a single Mo atom adsorbed on Mo(100) was studied in transition-state theory on r2SCAN+rVV10 with PBEsol's prefactor (remark: this method missed its lab check on barriers; the search for paths was incomplete; a lower route may have been missed; the slab's magnetism may be an artefact), where its per-path rate constant for hopping in the lowest-barrier direction at 25 °C equals 1.2e-19 s⁻¹, its per-path rate constant for hopping in the lowest-barrier direction at 100 °C equals 2.5e-13 s⁻¹, its per-path rate constant for hopping in the lowest-barrier direction at 250 °C equals 3.9e-06 s⁻¹ and its per-path rate constant for hopping in the lowest-barrier direction at 400 °C equals 0.038 s⁻¹.
Within RPBE on rescaled r2SCAN geometries, an additional O atom in a-Cu50Zr50 (not ZPE-corrected, mean across cells) (remark: not checked against measurements; a site's energy may be too low, if the glass itself settled; a most stable site has a host atom moved to another place, and a lower one may have been missed; a learned potential made the glass) is found to have an incorporation energy per atom at the most stable site (triplet O2 gas reference) of -4.95 eV.